Calculations on orthorhombic Pb2SbNbO6 in No. 38 ((001)-plane biaxial strain: +2.4%, cell clamped out of plane) with GGA-PBEsol (remark: doubtful) yield an effective mass of electrons of 0.58 m0.

With GGA-PBE, we obtain for monoclinic NaHSn2O5 in No. 8 (keeping the NaHZr2O5 lattice) a ⟨d_NN⟩ of 1.826 angstrom and an average distance from the Sn site to the atoms in its nearest-neighbour shell of 2.110 angstrom.

Calculations on rhombohedral InScY2N4 in No. 166 with WC yield an effective mass of electrons of 0.40 m0.

With r2SCAN meta-GGA, we obtain for SiGe in Imm2 (+1% biaxial strain in the (010) plane, other dimensions held) an effective mass of electrons of 0.26 m0.